Formula; System; Method; Remark; Result
amorphous In-Ga-O with In:Ga = 1:5; "O atom (neighbours Ga at 1.84 Å (which has 4 O), Ga at 1.93 Å (6 O), Ga at 1.93 Å (5 O); 3.26 Å from the defect) at an O vacancy (charge 0; the missing O was bonded to 1 In and 3 Ga; nearest metals Ga at 1.3 Å, In at 2.2 Å, Ga at 2.4 Å, Ga at 3.0 Å and In at 3.5 Å)"; HSE06 on r2SCAN geometries; "such values missed their lab check; a learned potential made the glass; the sign means little, as η is near 1"; "electric quadrupole coupling constant C_Q of the O-17 nucleus -4.52 MHz; EFG asymmetry parameter η 0.95"
amorphous SiO2 with 4.1 OH per nm²; "tetrakis(dimethylamido)zirconium adsorbed on a full inhibitor layer of (dimethylamino)trimethylsilane (bound by SiMe3(NMe2) + H* → SiC3H9* + C2H7N; 2.8 per nm²), 1.45 nm² cell"; transition-state theory on optB88-vdW//r2SCAN+rVV10; "not checked against measurements; one patch of a glass that a learned potential made; the slab has a lower form; with estimated vibrations"; "Arrhenius activation energy of molecular desorption at 250 °C 0.89 eV; log10 of the rate constant for non-dissociative desorption in s⁻¹ at 150 °C 8.3; log10 of the rate constant for non-dissociative desorption in s⁻¹ at 250 °C 10.4; log10 of the rate constant for non-dissociative desorption in s⁻¹ at 350 °C 11.7"